First-principles data

According to r2SCAN+rVV10, orthorhombic TlI (Cmcm) has an E_form of -0.7 eV per atom. As measured, TlI (Cmcm) has a formation enthalpy of -123.9 kJ/mol (298 K).

According to r2SCAN+rVV10, trigonal YAgSe2 (P-3m1) has a mass density of 6.21 g/cc, an E_compound − E_competing phases of 22 meV atom⁻¹ and an atomization energy per atom of 4.64 eV per atom. In the lab, YAgSe2 (orthorhombic, AgErSe2 type, P212121) shows a density of 5.79 g/cm³ (X-ray density).

At the r2SCAN+U level, monoclinic Sc2Mn4Ca3O11 (C2/m) shows a calculated smallest direct gap of 0.61 eV.

According to DFT-r2SCAN, monoclinic Ir2RhNi9 (C2/m) has a max. atomic moment of 0.90 μ_B, a μ_0M_s of 0.80 T, an absolute value of the spin polarization at E_F of 56 % and an energetic preference for ferromagnetism over the lowest-lying alternative ordering of 30 meV per magnetic atom.